DFT results

Task: estimate the hybrid DFT (HSE06) result for a La substitutional on Zr paired with a C substitutional on O (La_Zr–C_O) in monoclinic ZrO2 [No. 14] (charge 0, spin 1/2, on the O site with 4 Zr at a mean 2.21 Å, about C1 symmetry, nucleus: O with 4 Zr at 2.13 to 2.39 Å, 2.63 Å from the atom with the most spin).
Answer: isotropic ¹⁷O hyperfine constant A_iso -10.5 MHz, anisotropic part b of the ¹⁷O hyperfine interaction (A∥ = a_iso + 2b) -3.88 MHz, oxygen-17 quadrupole coupling constant (QCC) -1.31 MHz, quadrupolar asymmetry parameter η_Q 0.31, atomic spin population (Voronoi partitioning) 0.024 electrons and integrated s spin density inside the atomic PAW sphere 0.001 electrons

Q: What does hybrid DFT (HSE06) give for an O vacancy paired with an Al substitutional on Ga (V_O–Al_Ga) in beta-Ga2O3 [No. 12] (CN(O site) = 3 Ga at 1.91 Å on average, CN(Ga site) = 6 O at 2.00 Å on average, total moment 1 μ_B in the +1 charge state and 0 μ_B in the 0 charge state, using the metastable structure of the 0 charge state) (remark: one charge is never the lowest (negative U); the pair isn't bound at some charges; such values missed their lab check)?
A: The lattice relaxation energy in charge state +1, starting from the relaxed structure of charge state 0 is 1.80 eV, the Huang–Rhys factor S for relaxation in charge state +1 from the geometry of charge state 0 is 64, the ħΩ (charge +1, +1/0 configuration coordinate) is 25 meV, the lattice relaxation energy in charge state 0, starting from the relaxed structure of charge state +1 is 1.27 eV, the Huang–Rhys factor S for relaxation in charge state 0 from the geometry of charge state +1 is 47 and the ħΩ (charge 0, +1/0 configuration coordinate) is 22 meV.

Task: estimate the DFT (r2SCAN) result for a Nb substitutional on Al (Nb_Al) in tetragonal CuAl2 [No. 140].
Answer: magnetic moment on the Nb atom 0 μ_B, V_rel 2.0 Å3, d_min(Nb-Al) 2.63 Å and d_min(Nb-Cu) 2.80 Å

Q: What does transition-state theory on r2SCAN+rVV10 give for the etch step (*Ge)2(*GeH)Ge• + NF3(g) → (*Ge)2(*GeH)GeF + NF2(g) (the dangling bond taking F from NF3) on H-Ge(100) surface (2×1, 1 H on each dimer atom) (1.28 nm² supercell) (remark: this method missed its lab check on barriers; semilocal DFT tends to lower or remove radicals' barriers)?
A: The base-10 logarithm of the reaction rate in s⁻¹ per unoccupied site, starting from the gaseous reactant at 1 Torr and 25 °C is 2.3, the base-10 logarithm of the reaction rate in s⁻¹ per unoccupied site, starting from the gaseous reactant at 1 Torr and 250 °C is 2.7, the base-10 logarithm of the reaction rate in s⁻¹ per unoccupied site, starting from the gaseous reactant at 1 Torr and 600 °C is 3.1, the log₁₀[k(25 °C)/s⁻¹] for reaction from the adsorbed complex is 10.2 and the log₁₀[k(250 °C)/s⁻¹] for reaction from the adsorbed complex is 11.3.

Task: estimate the DFT (PBEsol) result for the band of the Hf-O stretch of O bonded to Hf and Si (the higher in wavenumber of 2 such; one mode per cell) at the reacting site after the step O-H* + SiH3(NSi2H6) → O-SiH3* + disilazane on hydroxylated m-HfO2(-111) surface (OH coverage: 2.3 nm⁻² terminal, 2.3 nm⁻² bridging) (1.3 nm² supercell) (remark: not checked against measurements; the product may have lower forms).
Answer: IR band intensity per simulation cell (electric field along the surface normal) 21 km/mol

Q: What does DFT (r2SCAN) give for a Pb substitutional on Ga (Pb_Ga) in luzonite Ga0.75Al0.25As (alloy with ordered site occupancies)?
A: The d_NN(Pb–As) at q = -1 is 2.79 Å and the magnitude of the Pb displacement from its lattice site for defect charge -1 is 0.46 Å.

Task: estimate the rev-vdW-DF2 result for subsurface interstitial O in stepped Ir(211) (most favorable subsurface site in the top 2.15 Å for the most weakly adsorbed atom at a coverage of 5.5 O atoms per nm² (4 per supercell), the rest left on the surface).
Answer: ν_min(O) (lowest of 3 modes, fixed host) 508 cm^-1, O vib. freq. (fixed host, 2nd highest of 3 modes) 567 cm^-1 and ν_max(O) (highest of 3 modes, fixed host) 619 cm^-1

Q: What does HSE06 + transition-state theory with a kT/h prefactor give for a Ga dangling bond (backed by two As and one O) near the interface of Al2O3 on cation-terminated In0.5Ga0.5As(001) (0.5 Å into the In0.5Ga0.5As from interface 1, the upper cation-terminated (001) face of In0.5Ga0.5As against Al2O3, total charge 0, reaction: among the atoms of Ga• + HCl, a step that breaks As-In, In-O, O-Al and Cl-H and forms In-O, In-Cl, Ga-H and Al-O) (remark: one path at one site in one model; a more direct path may be much lower; not checked against measurements)?
A: The base-10 logarithm of the reverse rate constant (s⁻¹) including zero-point energy at 125 °C is 4.8 and the base-10 logarithm of the reverse rate constant (s⁻¹) including zero-point energy at 400 °C is 8.3.

Q: What does LAK on r2SCAN geometries give for an O atom (bonded to 2 In and 2 Zn; 3.73 Å from the defect) at an O vacancy (charge +2; the missing O was bonded to 2 In and 2 Zn; nearest metals In at 2.3 Å, In at 2.5 Å, Zn at 2.5 Å, Zn at 2.7 Å and Zn at 2.8 Å) in In-Ga-Zn oxide (amorphous, 5:1:3 metal atomic ratio) (remark: such values missed their lab check; a learned potential made the glass; includes a lasting rearrangement of the glass)?
A: The ¹⁷O NMR quadrupolar coupling parameter C_Q is -1.60 MHz.

Q: What does optB88-vdW//rev-vdW-DF2 give for BHCl(a) → BCl(a) + H(a) on the Rh(100) facet (remark: the same calculation in rev-vdW-DF2 missed its lab check; the saddle is mainly another motion than the bond's breaking)?
A: The energy barrier for the surface reaction from the adsorbed initial state is 0.19 eV.

Task: estimate the HSE06 at r2SCAN's lattice result for a Ga substitutional on Si paired with a C-on-Si antisite defect (Ga_Si–C_Si) in 4H-SiC (4H, q = -1, Cs symmetry).
Answer: average distance between the defect C atom and 3 neighboring C atoms 1.656 Å

Q: What does DD-PBE0 on HSE06 geometries give for N on O's site next to Ti on Hf's site in HfZrO4 [Pc] (polar orthorhombic phase, Hf and Zr in alternate (001) planes, charge 0, spin 1/2, on the O site with 2 Hf and 1 Zr at a mean 2.11 Å, about C1 symmetry, nucleus: N with 1 Ti at 1.94 Å, 1 Hf at 2.26 Å and 1 Zr at 2.29 Å, part of the defect and with the most spin) (remark: this charge is never the stable one)?
A: The isotropic ¹⁴N hfcc is 19.5 MHz, the nitrogen-14 anisotropic hyperfine parameter (A∥ − a)/2 is 36.4 MHz, the quadrupolar coupling constant C_Q for nitrogen-14 is 5.48 MHz and the atomic spin population (Voronoi partitioning) is 0.834 electrons.